First-principles data

When Br bound to the Co vacancy in cobalt aluminide (CoAl) (space group #221) (Br neighboring 8 Al and 6 Co, vacancy creation included, reference states: Br$_{2}$(g) for added Br, elemental cobalt for removed Co) is calculated with RPBE on rescaled r²SCAN geometries (remark: not checked against measurements; run without spin, though r2SCAN would give the crystal moments), the solution energy without ZPE correction is 5.66 eV and the impurity solution energy after r2SCAN zero-point correction is 5.67 eV. When Cu$_{Ti}$ in titanium monosilicide (TiSi) (space group #62) (rich limits from the elemental reference phases or the onset of spontaneous vacancy formation, neglecting secondary compound phases) is calculated with PBEsol on r²SCAN geometries (remark: not checked against measurements), the defect formation energy of dissolved Cu, Ti-rich chemical potentials, bulk Cu reference is 2.97 eV and the defect formation energy of dissolved Cu, Si-rich chemical potentials, bulk Cu reference is 1.26 eV.